Calculations on tetragonal N6 Th3 Ti2 [#139] with PBEsol yield a formation enthalpy of -1.72 eV/atom. Calculations on orthorhombic Pd1 Te4 Y5 [#63] (NSP calculation) with r2SCAN yield a formation enthalpy of -1.40 eV/atom.